With our DFT code (LDA, charged gate), we obtain for CN|Ge1Si1Ge1|CN at +2% strain with 20×10¹² electrons per cm² a Stark shift of the gap of -22 meV. Calculations on an equimolar mixed monolayer of CH3, H and SH on +1%-strained Si(111) with GGA-PBEsol (remark: counted from the hydrogen-terminated face) yield an added surface stress of 0.0779 N/m. Calculations on NbSe2Cl2 in P-1 with HSE06+D3 yield a magnetic moment of 0.00 μB per atom. With r²SCAN, we obtain for TlZrF5 in P2_1/c a theoretical band gap of 5.20 eV. With r²SCAN, we obtain for TaVO2(PO4)2 in P4/n a formation energy of -2.59 eV per atom. Calculations on the (010) face of Th2Si3Te in Ama2 with r²SCAN+rVV10 yield a work function of 5.00 eV. Calculations on Ge, doped with 10^18 cm⁻³ Al, grown at 400 °C with VASP (PBEsol with hybrid band edges) yield a log10 of the holes per cm³ of 18.00, an acceptor level of 0.00694 eV and a supersaturation of -0.486 eV. Calculations on ZrTiGe in I4/mmm with r²SCAN+rVV10 yield a formation energy of -0.85 eV per atom.